Computed values

We ran r²SCAN+D3(BJ) on SO3 (space group P21/c) (-2% uniaxial strain along [001]) and found that its longest distance from S to its first shell of neighbours is 1.401 Å and its mean transverse strain is 0.251 %.

We ran HSE06+D3 on C4H7BrINS2 (space group Cc) (-1.5% uniaxial strain along [100]) and found that its longest distance from S to its first shell of neighbours is 1.809 Å.

We ran r²SCAN on orthorhombic KInS2 (space group Pna21) (-1% (100) biaxial strain) and found that its longest distance from S to its first shell of neighbours is 2.495 Å and its strain normal to the (100) plane is 0.928 %.

We ran r²SCAN on Cs4Tl4Te4SeS (space group P-1) (-2.25% biaxial strain in the (001) plane) and found that its longest distance from S to its first shell of neighbours is 2.629 Å and its strain normal to the (001) plane is 2.305 %.